Calculated properties

Task: estimate the r2SCAN result for Zr2Fe2Co15 (space group R-3m, #166).
Answer: net spin moment 1.54 Bohr magnetons per atom

Task: estimate the r2SCAN+rVV10 shifted to the HSE06 gap result for C18H32CdN6O6S2 (space group P-1).
Answer: long-wavelength refractive index 1.71, ion-clamped dielectric constant 2.94, refractive index at 589 nm 1.75, birefringence Δn at long wavelengths 0.205, birefringence Δn at 589 nm 0.238 and constringence 28

Task: estimate the r2SCAN result for Mg2Rh3Si (space group Cmmm).
Answer: resistivity–mean free path product along the worst axis 21.0 ×10⁻¹⁶ Ω m²

Q: What does r2SCAN give for CuF3 (space group Im-3)?
A: The EFG Vzz (Cu) is -0.28 ×10²¹ V/m², the ηQ(Cu) is 0.00, the absolute value of the nuclear quadrupole coupling constant of copper is 1.47 MHz, the highest nuclear quadrupole resonance frequency of copper is 0.736 MHz, the EFG Vzz (F) is 21.9 ×10²¹ V/m² and the ηQ(F) is 0.23.

Task: estimate the r2SCAN result for SrRh2InSi (space group P4/nmm, #129).
Answer: calculated bandgap energy 0.00 eV

Q: What does HSE06 give for AgMgVCl6 (space group P-31c, #163)?
A: The calculated bandgap energy is 2.61 eV.

Q: What does r2SCAN give for La3Co2Al3 (space group C2/m, #12)?
A: The elastic tensor component C44 is 46.4 GPa, the elastic tensor component C55 is 9.1 GPa, the elastic tensor component C66 is 56.7 GPa, the elastic tensor component C15 is 7.8 GPa, the elastic tensor component C25 is -5.1 GPa and the elastic tensor component C35 is -9.4 GPa.

Q: What does r2SCAN give for TiNi4P2 (space group P4_2/mnm, #136)?
A: The average volume per atom is 11.5 Å³/atom.